{"formula": "Mg2SiO4", "sg": "Fddd", "case": "In substituting for Si, 1 in 4", "xc": "HSEsol", "remark": "doubtful: the run may have ended in a false, metastable or unconverged electronic or spin state", "calculated widest gap near the Fermi level [eV]": 4.439, "calculated gap between filled and empty levels [eV]": 0.000, "largest spin moment on one atom [μB]": 0.181, "observed": "undoped Mg2SiO4 (forsterite, Pnma): band gap 8.4 eV (single crystal)"}
{"formula": "ScIn4GaN6", "sg": "P3", "case": "Al substituting for In (site 1 of 2), 1 in 12", "xc": "DFT-HSE06", "calculated widest gap near the Fermi level [eV]": 2.085, "calculated gap between filled and empty levels [eV]": 2.085}
{"formula": "monoclinic In2Al4As3Sb3", "sg": "Cm", "case": "Ga_Al (site 1 of 4), doped with 4.17% gallium", "xc": "DFT-HSE06", "calculated widest gap near the Fermi level [eV]": 0.989, "calculated gap between filled and empty levels [eV]": 0.989}
{"formula": "hexagonal CsRbLa2O4", "sg": "P-6m2", "case": "Sr_La, site fraction 1/8", "xc": "DFT-HSE06", "calculated widest gap near the Fermi level [eV]": 3.994, "calculated gap between filled and empty levels [eV]": 0.000, "net spin moment of the cell [μB]": 1, "largest spin moment on one atom [μB]": 0.147}
{"formula": "InGa3Se4", "sg": "Pmm2", "xc": "r2SCAN+D3(BJ)", "calculated widest gap near the Fermi level [eV]": 1.237, "calculated gap between filled and empty levels [eV]": 1.237}
{"formula": "LaBiO2Te", "sg": "I4mm", "case": "neutral Bi-on-La antisite, 25-atom cell", "xc": "DSH", "calculated widest gap near the Fermi level [eV]": 1.517, "calculated gap between filled and empty levels [eV]": 1.517}
{"formula": "Ga6PAs2Sb3", "sg": "Cm", "case": "neutral Sb-on-As antisite (site 2 of 2), 36-atom cell", "xc": "DFT-HSE06", "calculated widest gap near the Fermi level [eV]": 0.632, "calculated gap between filled and empty levels [eV]": 0.632}
{"formula": "monoclinic SrBi2O4", "sg": "C2/m", "case": "Ca_Sr, site fraction 1/4", "xc": "vdW-DF2", "calculated widest gap near the Fermi level [eV]": 2.686, "calculated gap between filled and empty levels [eV]": 2.686}